{"formula": "Ag₂BaIn₅", "sg": "Immm", "xc": "DFT-r2SCAN", "ρλ along the worst axis [×10⁻¹⁶ Ω m²]": 23.1}